According to rev-vdW-DF2 with spin-orbit coupling, an R-type MoS2 homobilayer with AbA BcB stacking (with +2% biaxial strain applied, stacking notation starts at the bottom, capitals mark anions) (remark: not checked against measurements) has a valence band maximum relative to the vacuum above (at Γ) of -5.615 eV, a share of the valence band maximum on layer 1 from the bottom of 46 %, a share of the valence band maximum on layer 2 from the bottom of 54 %, a conduction band minimum relative to the vacuum above (at K) of -4.798 eV, a share of the conduction band minimum on layer 1 from the bottom of 100 % and a share of the conduction band minimum on layer 2 from the bottom of 0.00 %.
At the DFT-PBEsol level, the interface of fcc Cu(111) with overlying CrB-type HfAl(001) (stack given from the bottom upwards, 19:6 matched surface cells, coherency strain up to 1.7%, azimuthal misorientation 10° between successive crystals' close-packed rows) (remark: the same calculation in r2SCAN missed its lab check; an idealized interface) shows a work of adhesion (between the lower Cu and the upper HfAl) of 3.08 J/m².
According to LC-ωPBE-D3(BJ)/SMD//B3LYP-D4, the aqueous oxidation of the Si-Si bond of Si(GeH3)(SiH3)(OH)-SiH3 (a cluster model of SiGe) by H2O2 (3 further explicit waters, etchant at 1 mol/L, multistep oxidation) (remark: this method missed its lab check) has a Gibbs energy barrier at 25 °C (largest rise from the reactants or any minimum reached first) of 126.4 kJ/mol and a log10 of the Eyring rate per bond in s⁻¹ (25 °C, 1 mol/L of etchant) of -9.3.
At the DFT-r2SCAN level, a self-supporting film (orientation (010), thickness 1.17 nm) of NiSi (Pnma, No. 62) (7 atomic planes, ordered array of 3.5 N adatoms per nm² on the upper surface, at 300 K, current flow in the [001] direction) (remark: not checked against measurements) shows a ballistic conductance per width of 4.50 G₀/nm, a ballistic conductance per cross-sectional area of 0.298 ×10¹⁵ S/m², a ratio to the bulk's ballistic conductance per area of 0.594, a ratio to the bulk's conductivity (at the same constant relaxation time) of 0.294 and a ratio to the clean film's ballistic conductance (along the same crystal direction) of 0.669.
At the RPBE//rev-vdW-DF2 level, the elementary step PH2* → PH* + H* on the Si-terminated (011) surface of MnP-type RhSi (axes b < a < c) shows an activation barrier from the adsorbed reactant of 0.45 eV.
According to DFT-r2SCAN, an O atom (neighbours Zn at 1.95 Å (which has 4 O), In at 2.18 Å (6 O), In at 2.20 Å (4 O), In at 2.23 Å (5 O); 2.85 Å from the defect) at an O vacancy holding two H (charge 0; as two H on metals; the missing O was bonded to 2 In and 2 Zn; nearest metals Zn at 1.8 Å, In at 2.2 Å, In at 2.4 Å, Zn at 3.0 Å and Ga at 3.4 Å) in non-crystalline In–Ga–Zn oxide with [In]:[Ga]:[Zn] = 1:1:2 (remark: not checked against measurements; a learned potential made the glass; with the core hole its sign may differ) has an initial-state O 1s binding-energy shift (relative to its element's mean in the defect-free film) of 0.50 eV and an initial-state O 1s binding-energy shift (relative to the same atom without the defect) of 0.24 eV.
According to RPBE, titanium at the Σ13 (510)[001] symmetric tilt boundary of body-centered cubic Mo (1 solute atom per 0.76 nm²) (remark: the same calculation in r2SCAN missed its lab check) has a segregation energy from a substitutional site in bulk Mo (negative if bound) (most stable site) of -0.12 eV.
At the CCSD(T)//ωB97X-D3(BJ) level, the dissociation of ZrF(OH)3 into Zr(OH)3 and F in the gas phase (remark: not checked against measurements) shows a bond dissociation energy at 0 K of 6.71 eV.
According to PBEsol on HSE06 geometries, magnesium on the silicon site in 4H-SiC (4H polytype, charge +1, spin 3/2, on the quasi-cubic site of Si, about C3v symmetry, nucleus: Mg with 4 C at 2.11 to 2.16 Å, part of the defect, 2.11 Å from the atom with the most spin) (remark: the isotropic part lacks core polarization) has an isotropic ²⁵Mg hyperfine coupling a of 2.86 MHz and an axial ²⁵Mg hyperfine coupling b (A∥ = a + 2b) of 0.09 MHz.
At the PBEsol on HSE06 geometries level, Hg on Ga's site in InGaZnO4 (P2/m) (Ga and Zn ordered in rows, charge 0, spin 1/2, about Cs symmetry, nucleus: O with 1 Hg at 2.09 Å and 3 In at 2.19 to 2.22 Å, 4.27 Å from the atom with the most spin) shows an isotropic ¹⁷O hyperfine coupling a of -21.6 MHz, an axial ¹⁷O hyperfine coupling b (A∥ = a + 2b) of -21.4 MHz, a quadrupole coupling eQVzz/h of ¹⁷O of -5.00 MHz and a net spin on the atom (in its Voronoi cell) of 0.133 electrons.
According to LC-ωPBE-D3(BJ)/SMD//B3LYP-D4, OH⁻ attack on a Ge(GeH3)2(OH)-SiH3 cluster representing SiGe with Ge–Si bond rupture in aqueous medium (plus 3 explicit H2O, etchant conc. 1 M, proceeding associatively) (remark: this method missed its lab check; the change with temperature is unreliable; ωB97M-V's barriers for Ge and SiGe are far above those from measured etch rates) has a log10 of the Eyring rate per bond in s⁻¹ (80 °C, 1 mol/L of etchant) of -3.3.
At the B3LYP-D4/C-PCM level, the first intermediate in the aqueous cleavage of the Si-N bond of SiF3-NHSiH3 (a cluster model of silicon nitride) by water (helped by acetic acid) (3 further explicit waters, etchant at 1 mol/L, associative path; at this point: adduct) shows a Si-N distance (bond to the leaving group) of 1.709 Å, a Si-O distance (new bond) of 1.724 Å and an angle between the new bond and the bond to the leaving group of 124 degrees.
At the scalar-relativistic Hartree-Fock level, the sulfur–krypton neutral-atom pair in isolation (lowest electronic state found, relative to the separated-atom limit) (remark: not checked against measurements) shows an interaction energy (1.8 Å apart) of 5.447 eV, an interaction energy (2 Å apart) of 3.327 eV, an interaction energy (2.2 Å apart) of 2.535 eV, an interaction energy (2.4 Å apart) of 1.683 eV, an interaction energy (2.6 Å apart) of 0.952 eV and an interaction energy (2.8 Å apart) of 0.532 eV.
At the HSE06 ΔSCF on r²SCAN+rVV10 geometries level, a Cl atom (no bond to the surface; accepting 3 H bonds from O) of reacted HCl (split into Cl (with no bond to the surface) and H (on O)) on hydroxylated MgO(111) surface with 13.1 bridging OH groups per nm² (adsorbate coverage of 1.09 per nm²) (remark: not checked against measurements; other products may be lower) shows a core-level Cl 2p3/2 binding-energy shift (relative to Cl bonded to H in gaseous HCl) of -7.04 eV.
According to DFT-PBEsol, Nb on Ru's site at the prismatic ⟨a⟩ edge dislocation in Ru (P63/mmc) (Burgers vector 1/3⟨11-20⟩, line along [0001], glide plane (1-100), one defect per 8.5 Å of line) has a distance from Nb to its nearest atom (at the core) of 2.66 Å, a Löwdin charge of Nb (at the core) of 0.22 e, a distance of its best site from the core's centre of 1.7 Å and an excess Voronoi volume of its best site in the clean core of 21.2 %.
At the DFT-HSE06 level, nitrogen at an interstitial site in hexagonal La2O3 (remark: a lower state may be missing; a further charge may be stable; this method missed its lab check) shows a highest stable charge of 3 e.